Simulation summary

Within r²SCAN, N at an interstitial site next to a substitutional S impurity at the C site in 4H-SiC (4H polytype, charge +1, C1 symmetry, atom: the defect's N, with 1 C and 2 Si as neighbours) is found to have a single-atom (Einstein) wavenumber (stiffest axis, with all other atoms held) of 1128 cm-1, a single-atom (Einstein) wavenumber (middle axis, with all other atoms held) of 730 cm-1 and a single-atom (Einstein) wavenumber (softest axis, with all other atoms held) of 288 cm-1.
A substitutional Y impurity at the Al site next to a substitutional Si impurity at the Al site in 2H-AlN (charge +1, C1 symmetry, atom: the defect's Si, with 4 N as neighbours) was studied in HSE06 at r²SCAN's lattice, where its single-atom (Einstein) wavenumber (stiffest axis, with all other atoms held) equals 593 cm-1.